Calculated properties

HSE06 gives MgHfPtZn (F-43m) (-1.5% biaxial strain in the (001) plane) a calculated bandgap energy of 0.00 eV.
HSE06+D3 predicts that hexagonal LaFBr2 (No. 194) (-0.75% uniaxial strain along [11-20]) (remark: without LO-TO splitting) has a highest-frequency Γ mode without LO–TO splitting of 310 cm-1.
r²SCAN predicts that orthorhombic Sc5GaN6 (No. 47) has a polycrystalline shear wave velocity of 5.646 km/s and an elastic Debye temperature θ_D of 831.8 K.
r²SCAN+D3(BJ)-ATM gives Mg2SiO4 (P-3m1) (remark: doubtful: it includes the strain energy of another functional's geometry) a ΔE_f of -3.05 eV atom⁻¹. Measurements on Mg2SiO4 (Pnma) find a formation enthalpy of -2174 kJ/mol (298 K).
PBEsol gives Sr4Sc4InGa3 (I4mm) a compression modulus of 39 GPa.
BLYP predicts that tetragonal NbSiBi (No. 129) has an average DOS within approximately ±0.2 eV of the Fermi level of 0.401 states/eV per atom.
PBEsol gives tetragonal ordered PbSe0.5Te0.5 (No. 129) (+1.6% biaxial strain in the (001) plane) a volume of 31.9 Å^3/atom.
HSE06 gives cubic LiMgPdSn (No. 216) an average DOS within approximately ±0.2 eV of the Fermi level of 0.230 states/eV per atom and a mean Fermi speed of 11.43 10⁵ m/s.
LDA predicts that L12 TiPt3 has a ΔE_f of -0.88 eV atom⁻¹.
PBEsol predicts that trigonal Pb2CdS2Se (No. 164) (at 2 GPa) (remark: without LO-TO splitting) has a highest-frequency Γ mode without LO–TO splitting of 248 cm-1.
SevenNet-0+D3(BJ) (machine-learned potential) gives rhombohedral WSTe (No. 160) (-1% biaxial strain in the (0001) plane) a minimum optical phonon frequency ω_min at the Γ point (imaginary modes negative) of 26.56 cm-1.
r²SCAN gives cubic NbCoSi (No. 216) a hole effective mass m_h* harmonically averaged over directions of 0.554 m₀.